Simulation summary

CoRhAs (space group P-62m), at 4 GPa
functional: r2SCAN
net magnetic moment: 0.44 μB/atom

K$_2$ReCl$_6$ (space group Fm$\bar{3}$m), on the lattice of K2ReBr6
functional: PBE0@PBE
net magnetic moment: 0.33 μB/atom

CoZnO$_2$ (space group Cm), -1.5% biaxial strain in the (001) plane
functional: PBE+U
net magnetic moment: 0.00 μB/atom

LuNi$_5$ (space group P6/mmm)
functional: revTPSS
net magnetic moment: 0.27 μB/atom